Computed values

RPBE at r2SCAN's lattice predicts that S on O's site next to interstitial H in monoclinic HfO2 in P21/c (charge +1, at a 3-fold site of O, C1 symmetry) has a bond length r(H–O) in the defect centre of 0.979 Å and a H···A distance (A = nearest acceptor faced by the defect H, here O) of 1.91 Å.

rev-vdW-DF2 predicts that AlCpCl2 adsorbed on Al-terminated Al3Ta(110) (remark: this method missed its lab check) has an adsorption energy E_ads (negative = bound) of -2.46 eV and a formation energy ΔE_f with respect to solid aluminum and gaseous CH4, HCl and H2 of 1.20 eV.